Calculated properties

Formula, Symmetry, System, Theory, Remark, Mean in-plane normal stress in the tension-positive convention [GPa]
W2MoO9, Cmmm, +2.25% biaxial strain in the (001) plane, DFT (PBE), -, 8.985
AlIn3O6, R3, "-3% biaxial strain in the (10-10) plane, other dimensions held", DFT (PBE), -, -12.35
GeBi2Sb2Te7, P-3m1, "+3% biaxial strain in the (0001) plane, other dimensions held", rev-vdW-DF2, -, 2.380
Sn2GeTe3, P-3m1, "+2% biaxial strain in the (11-20) plane, other dimensions held", DFT (PBEsol), -, 2.190
α-Si3N4, P31c, +1% biaxial strain in the (0001) plane, DFT (PBE), -, 4.639
In2Ga3AlAs6, Cm, "+1.5% biaxial strain in the (001) plane, other dimensions held", DFT (PBEsol), -, 2.050
HfSiSe, P4/nmm, +2% biaxial strain in the (001) plane, DFT (r2SCAN), -, 4.221
Li2ZrMoO4, P-6m2, +3% biaxial strain in the (0001) plane, DFT (PBEsol), doubtful, 9.570
HfTi3O8, C222, "+4.5% biaxial strain in the (010) plane, other dimensions held", DFT (PBEsol), -, 17.26
KSrZrNbO6, P4/nmm, +2.25% biaxial strain in the (001) plane, DFT (r2SCAN), -, 8.297
CoPdSbAs, Pmm2, +2.4% biaxial strain in the (001) plane, DFT (PBEsol), -, 3.777
In2Ga2AlSb5, Imm2, +1.5% biaxial strain in the (001) plane, PBE+D3(BJ), -, 0.959
CaF2-type CoSi2, -, "+1.5% biaxial strain in the (001) plane, other dimensions held", DFT (PBEsol), doubtful, 5.991
SnGeS2, Cm, -0.75% biaxial strain in the (001) plane, DFT (r2SCAN), doubtful: it relaxed to a cell whose proportions differ from the given one's by over 8%, -0.355
WMoTe4, P-6m2, "+1.6% biaxial strain in the (0001) plane, other dimensions held", rev-vdW-DF2, -, 2.353
Au2In6Sn, P-3m1, +2.4% biaxial strain in the (0001) plane, DFT (PBEsol), -, 2.203
Sn3Si4C5Ge2, Cm, "-2.4% biaxial strain in the (001) plane, other dimensions held", SevenNet-0 (machine-learned potential), -, -3.425
In2GaAlO6, R3, "+2.4% biaxial strain in the (0001) plane, other dimensions held", DFT (PBEsol), -, 10.85
Ge2Ga2Te5, P-3m1, -1.2% biaxial strain in the (0001) plane, rev-vdW-DF2, -, -0.968
ScInN2, C2/m, "+2.25% biaxial strain in the (001) plane, other dimensions held", DFT (LDA), -, 10.37
hollandite KIr4O8, I4/m, -2% biaxial strain in the (001) plane, DFT (PBE), -, -4.341
baddeleyite-type HfO2, -, -1.5% biaxial strain in the (001) plane, DFT (PBE), -, -6.272
CdZn9, Amm2, -1.5% biaxial strain in the (001) plane, DFT (r2SCAN), -, -0.433
Hf3WO8, Cmmm, "-1.5% biaxial strain in the (001) plane, other dimensions held", DFT (PBE), -, -7.622
NiCu5, C2/m, "+2% biaxial strain in the (001) plane, other dimensions held", DFT (PBEsol), doubtful, 7.595
BaSr2Nb3O9, P4/mmm, -0.75% biaxial strain in the (001) plane, DFT (PBEsol), -, -3.034
SnSi2CGe2, I-4m2, +0.8% biaxial strain in the (001) plane, DFT (PBEsol), -, 0.602
HfVS4, P-3m1, -2.4% biaxial strain in the (0001) plane, rev-vdW-DF2, -, -4.138
SiO2, P6_222, "+3% biaxial strain in the (10-10) plane, other dimensions held", DFT (PBE), -, 8.587
Ga5As4Sb, Imm2, +1.5% biaxial strain in the (010) plane, DFT (PBEsol), -, 2.001
h-BN, -, +2% biaxial strain in the (0001) plane, rev-vdW-DF2, -, 19.59
Au3Ag3Sn2, Amm2, "-3.6% biaxial strain in the (001) plane, other dimensions held", DFT (LDA), -, -13.03